Q: What does r²SCAN give for ZnNiF4 (zinc nickel fluoride) in No. 65?
A: The bulk modulus B0 is 122 GPa.

Q: What does r2SCAN+U give for Fe4Al3CrO12 (iron aluminum chromium oxide) in No. 146?
A: The density is 4.79 g/cm^3.

Task: estimate the r2SCAN+U result for BaMnTc2O6 (barium manganese technetium oxide) in No. 26.
Answer: maximum on-site magnetic moment 4.32 μB and magnetization 0.00 T

Q: What does r²SCAN give for MgAs2O6 in No. 162?
A: The volume per atom is 10.0 A^3/atom.

Task: estimate the r²SCAN result for ZrFe3CoP2 (zirconium iron cobalt phosphide) in No. 31.
Answer: maximum on-site magnetic moment 2.52 μB, magnetization 1.10 T, absolute value of the spin polarization at EF 43 % and E(lowest non-FM order) − E(FM) 51 meV per magnetic atom

Task: estimate the PBE result for hafnium germanate (HfGeO4) in No. 88.
Answer: density 8.19 g/cm^3, E_hull (compound itself excluded from the hull) -8 meV per atom and E_coh per atom 6.31 eV atom⁻¹

As measured, CaTa2O6 (phase not stated) has a band gap of 4.0 eV.
Q: What does HSE06 give for calcium metatantalate (CaTa2O6) in No. 26?
A: The calculated Eg is 4.57 eV.

Task: estimate the PBE result for Ti5SnS4 (titanium tin sulfide) in No. 187.
Answer: bulk modulus B0 127 GPa

Q: What does r²SCAN give for the V-Cr-Rh compound VCrRh6 in No. 187?
A: The maximum on-site magnetic moment is 2.49 μB, the magnetization is 0.00 T, the absolute value of the spin polarization at EF is 0.0 % and the E(lowest non-FM order) − E(FM) is -93 meV per magnetic atom.

Q: What does PBE give for WCoB in Pnma?
A: The G-modulus is 196 GPa and the Young's modulus of elasticity is 492 GPa.

Q: What does r2SCAN+U give for vanadium dioxide fluoride (VO2F) in No. 145?
A: The E_form is -2.47 eV atom⁻¹.

Task: estimate the r2SCAN+rVV10 result for ordered Hg0.5Cd0.5Te in No. 26.
Answer: E_form -0.33 eV atom⁻¹

Q: What does PBE give for Sm2SnS5 (samarium tin sulfide) in No. 55?
A: The density is 5.50 g/cm^3, the E_hull (compound itself excluded from the hull) is 2 meV per atom and the electronic density of states at the Fermi level N(EF) is 0.01 per eV per atom.

Q: What does r2SCAN+U give for PbV2O10P2 in No. 14 (remark: the magnetic order is undecided)?
A: The maximum on-site magnetic moment is 0.73 μB and the magnetization is 0.12 T.

Task: estimate the r²SCAN result for LiYTiO4 (lithium yttrium titanium oxide) in No. 129.
Answer: density 4.31 g/cm^3 and E_coh per atom 6.43 eV atom⁻¹

Q: What does r2SCAN+D4 give for S4N2 in P42nm?
A: The E_form is 0.43 eV atom⁻¹.

When Fe2TiO5 (pseudobrookite, Cmcm) is measured, the formation enthalpy is -1753.5 kJ/mol, or -2.2717 eV/atom (298 K).
Q: What does r2SCAN+U give for iron(III) titanate (Fe2TiO5) in No. 2?
A: The E_form is -2.28 eV atom⁻¹.

Q: What does r²SCAN give for EuSbO4 in No. 13?
A: The calculated lowest direct bandgap is 0.57 eV.

Task: estimate the r²SCAN result for the Hf-Pb compound Hf5Pb in No. 189.
Answer: net spin moment 0.00 Bohr magnetons per atom

Task: estimate the r²SCAN result for NaRh2OsO6 (sodium rhodium osmium oxide) in No. 12.
Answer: maximum on-site magnetic moment 1.32 μB, magnetization 0.26 T and E(lowest non-FM order) − E(FM) 0.0 meV per magnetic atom

Q: What does r2SCAN+rVV10 give for Zr2MnN (zirconium manganese nitride) in No. 63?
A: The volume per atom is 15.9 A^3/atom.

Task: estimate the r²SCAN result for K3AgCoO4 in C2.
Answer: maximum on-site magnetic moment 2.88 μB, magnetization 0.00 T and E(lowest non-FM order) − E(FM) -2 meV per magnetic atom

Q: What does r2SCAN+rVV10 give for Th2NiC2 in I4/mmm?
A: The net spin moment is 0.00 Bohr magnetons per atom.

In experiments on HgS (P3221), the density is 8.1 g/cm³ (trigonal, red, 293 K). In experiments on HgS (phase not stated), the cohesive energy is 398.3 kJ/mol (enthalpy of atomisation at 298 K).
Q: What does r2SCAN+rVV10 give for cinnabar (HgS) in P3221?
A: The density is 8.11 g/cm^3, the E_hull (compound itself excluded from the hull) is -158 meV per atom and the E_coh per atom is 2.15 eV atom⁻¹.

Q: What does a test of r2SCAN+U+rVV10's magnetic order (no splitting calculated) give for MnAlBr5 (manganese aluminum bromide) in No. 15?
A: The average altermagnetic spin splitting (HSE06) is 0.000 eV.

Task: estimate the r2SCAN+rVV10 result for Sr2OF2 in No. 62.
Answer: density 4.87 g/cm^3 and E_coh per atom 5.38 eV atom⁻¹

Q: What does PBEsol give for Ac3HfAs5 in P63/mcm?
A: The E_form is -1.25 eV atom⁻¹.

Q: What does PBE give for the Er-Ni-Ga compound ErNiGa in No. 62?
A: The G-modulus is 28.6 GPa and the Young's modulus of elasticity is 78 GPa.

Q: What does PBE give for Hf3Si2 (hafnium silicide) in No. 127?
A: The net spin moment is 0.00 Bohr magnetons per atom.

Task: estimate the r²SCAN result for K2NiF4-type K2CoF4 in I4/mmm.
Answer: maximum on-site magnetic moment 2.58 μB and magnetization 0.00 T

Q: What does r²SCAN give for LuYWO6 (lutetium yttrium tungsten oxide) in No. 2?
A: The net spin moment is 0.00 Bohr magnetons per atom.

Task: estimate the r²SCAN result for Cs3PO3S in No. 62.
Answer: calculated Eg 4.37 eV